Calculated properties

r2SCAN meta-GGA run on cubic LaMgAuSn (space group F-43m, #216) finished: plasma frequency = 2.36 eV, rms Fermi velocity = 5.89 ×10⁵ m/s, resistivity times mean free path = 57.2 ×10⁻¹⁶ Ω m²
r2SCAN meta-GGA run on hexagonal Cs2NaC6N9 (space group P63/m, #176) finished: volume = 17.4 Å³ per atom
r2SCAN meta-GGA run on YInGe (space group Cmcm) finished: states at the Fermi level per eV per atom of its element (Y 4d) = 0.38, states at the Fermi level per eV per atom of its element (In 5s) = 0.080, states at the Fermi level per eV per atom of its element (In 5p) = 0.091, states at the Fermi level per eV per atom of its element (Ge 4s) = 0.023, states at the Fermi level per eV per atom of its element (Ge 4p) = 0.33
r2SCAN meta-GGA run on tetragonal ScFeRh4Al2 (space group P4/mmm, #123) finished: elastic constant (C11) = 335 GPa, elastic constant (C12) = 121 GPa, elastic constant (C13) = 134 GPa, elastic constant (C33) = 321 GPa, elastic constant (C44) = 104 GPa, elastic constant (C66) = 92.4 GPa
r2SCAN+rVV10 run on tetragonal AgGaAt4 (space group I-4, #82) finished: calculated band gap = 1.78 eV
r2SCAN meta-GGA run on tetragonal AgZn8 (space group I4/mmm, #139) finished: nearest neighbours (Zn–Zn) = 2.67 Å, nearest neighbours (Ag–Zn) = 2.77 Å
r2SCAN meta-GGA run on LiAgV2O4F4 (space group P2/c) finished: gap slope with pressure = -39.3 meV/GPa, calculated gap slope with log volume = 2.45 eV, calculated least direct gap slope with log volume = 2.39 eV, hydrostatic bulk modulus = 62.3 GPa
r2SCAN shifted to the HSE06 gap run on orthorhombic ZnP2 (space group Pna21, #33) finished: calculated onset above band gap = 0.50 eV, onset of direct absorption at 10 per μm = 3.02 eV, direct absorption at 589 nm = 0.00 per μm, efficiency of an ideal solar cell 0.5 μm thick by direct absorption = 7.6 %
r2SCAN meta-GGA run on triclinic Y4FeSn (space group P-1, #2), 119Sn Mössbauer effect finished: isomer shift against CaSnO3 or SnO2 (Sn) = 1.79 mm/s, quadrupole splitting (Sn) = -1.45 mm/s, field gradient Vzz (Sn) = 17.4 ×10²¹ V/m², field gradient's asymmetry (Sn) = 0.23
r2SCAN meta-GGA run on tetragonal Pd6AuZn (space group P4/mmm, #123) finished: calculated band gap = 0.00 eV
HSE06 hybrid DFT run on cubic Cs2KUCl6 (space group Fm-3m, #225) finished: sizes of the largest moments within atomic spheres (U) = 2.71 μB
r2SCAN meta-GGA run on trigonal ScHf2Ru3 (space group P-3m1, #164) finished: states at the Fermi level = 0.27 per eV per atom
r2SCAN meta-GGA run on orthorhombic Zr6Co5Cu (space group Immm, #71) finished: electrons per atom (filled shells, Zr 4d) = 3.2, band centre from the Fermi level (filled shells, Zr 4d) = -2.34 eV, electrons per atom (filled shells, Co 3d) = 7.7, band centre from the Fermi level (filled shells, Co 3d) = -2.46 eV, electrons per atom (filled shells, Cu 3d) = 9.6, band centre from the Fermi level (filled shells, Cu 3d) = -3.48 eV
r2SCAN+rVV10 shifted to the HSE06 gap run on tetragonal H2S (space group I41/acd, #142) finished: onset of direct absorption at 1 per μm = 5.24 eV, calculated onset above band gap = 0.80 eV, onset of direct absorption at 10 per μm = 5.79 eV, direct absorption at 589 nm = 0.00 per μm, efficiency of an ideal solar cell 0.5 μm thick by direct absorption = 0.0 %
r2SCAN meta-GGA run on MnAg2Au6 (space group C2/m) (remark: metallic, and in good metals electrons carry most of the heat) finished: bulk over shear modulus = 4.40, longitudinal sound speed = 3.37 km/s, transverse sound speed = 1.41 km/s, mean sound speed = 1.59 km/s, Debye temperature = 183 K, minimum lattice thermal conductivity = 0.52 W/(m K)
r2SCAN meta-GGA run on monoclinic EuCu2Sn2 (space group C2/m, #12) finished: states at the Fermi level = 0.60 per eV per atom